{"compound": "UHg2", "space_group": "P6/mmm", "system": "+1.2% biaxial strain in the (0001) plane", "method": "DFT (PBEsol)", "lowest optical-branch frequency at the BZ center (negative for an imaginary mode) [cm-1]": 49.65}
{"compound": "Mg4NiRhFe2Sb4", "space_group": "I222", "method": "PET-OMat-S (machine-learned potential)", "lowest optical-branch frequency at the BZ center (negative for an imaginary mode) [cm-1]": 74.36}
{"compound": "MgMn5Se6", "space_group": "P-62m", "method": "PET-OMat-S (machine-learned potential)", "lowest optical-branch frequency at the BZ center (negative for an imaginary mode) [cm-1]": 54.92}
{"compound": "Sc3O", "space_group": "P63/mcm", "method": "DFT (PBEsol)", "lowest optical-branch frequency at the BZ center (negative for an imaginary mode) [cm-1]": 165.3}
{"compound": "Nb4Ru5Ag", "space_group": "C2/m", "method": "PET-MAD-S 1.6 (machine-learned potential)", "lowest optical-branch frequency at the BZ center (negative for an imaginary mode) [cm-1]": 71.55}
{"compound": "Y2Ag2ZrSnS8", "space_group": "C2/m, #12", "method": "MACE-MPA-0 (machine-learned potential)", "lowest optical-branch frequency at the BZ center (negative for an imaginary mode) [cm-1]": 41.90}
{"compound": "MgLi2SiSe4", "space_group": "I-42m, #121", "method": "DFT (PBEsol)", "lowest optical-branch frequency at the BZ center (negative for an imaginary mode) [cm-1]": 64.53}
{"compound": "Cd3Hg2S3Te2", "space_group": "I-4m2, #119", "method": "DFT (r2SCAN)", "lowest optical-branch frequency at the BZ center (negative for an imaginary mode) [cm-1]": 14.58}